At the r2SCAN meta-GGA level, Ti6Sn2O (#225) shows an electronic DOS in a window of about ±0.4 eV centered on the Fermi energy of 1.081 states/eV per atom.
At the r2SCAN meta-GGA level, Ge6Si5C (#8) shows a ΔHf of 0.22 eV/atom.
At the v2-sregTM level, the point defect Ga_{C} in cubic diamond (C) (1 of 54 replaced) (remark: doubtful: the moment doesn't fit the electron count, so bands are partly filled on this k-mesh) shows a total magnetization of the cell of 0.773 μ_B and a maximum local spin moment of 0.133 μ_B.
At the PET-OMAD-S (machine-learned potential) level, the point defect V_{Cu}⁰ in YCu4Ga8 (#12) (26-atom supercell, elemental reference states) shows a defect formation enthalpy ΔHf of 0.19 eV.
At the HSE06 hybrid DFT level, ScTa2Fe9 (C2/m) shows an electronic DOS in a window of about ±0.4 eV centered on the Fermi energy of 0.425 states/eV per atom, a spin polarization ratio near the Fermi energy of -0.51 % and a maximum local spin moment of 3.003 μ_B.
At the HSE06 hybrid DFT level, a (110) thin film of Mn2CoZn (t ≈ 8 Å, outermost Zn atoms replaced with Ge) shows a calculated E_gap of 0.00 eV.
At the r2SCAN meta-GGA level, the point defect V_{Rh}⁰ (site 3 of 3) in Rh5Sn (#65) (36 atoms/cell) shows an electronic DOS in a window of about ±0.4 eV centered on the Fermi energy of 1.140 states/eV per atom.
At the HSE06 hybrid DFT level, TiVW(100) (#129) (10.8 Å thick) shows an electronic DOS in a window of about ±0.2 eV centered on the Fermi energy of 0.807 states/eV per atom.
At the revM06 level, RbLiH2Br4 (#23) shows a volume per atom of 26.7 Å³/atom.
According to PBEsol+DMFT, Ba2Fe3CuGa10 (#8) has a largest long-lived d-shell local moment in the paramagnetic state of 0.941 μ_B, a largest instantaneous d-shell magnetic moment of 1.916 μ_B and a QP mass enhancement of 1.742.
At the r²SCAN+rVV10 level, Pb4SnSe2Te3 (Cm) (remark: doubtful: it includes the strain energy of another functional's geometry) shows a ΔHf of -0.51 eV/atom.
According to r²SCAN+SOC, the point defect Br_{Se} in Sc5SeS4 (#166) (1 of 4 replaced) (remark: doubtful: it includes the strain energy of another functional's geometry) has an energy of substitution of 1.30 eV.